First-principles data

Compound & Space group & Theory & Result \\
\hline
InBi3 & C222 & r2SCAN+rVV10 & interband contribution to ε_2 at 0.5 eV 159; interband contribution to ε_2 at 0.75 eV 102; interband contribution to ε_2 at 1 eV 58; interband contribution to ε_2 at 1.25 eV 35; interband contribution to ε_2 at 1.5 eV 30; interband contribution to ε_2 at 2 eV 15 \\
Sr2CaInO & P4/mmm & r2SCAN+rVV10 & wavelength of the reflectance dip 700 nm; reflectance at the local minimum of the reflection spectrum 32 % \\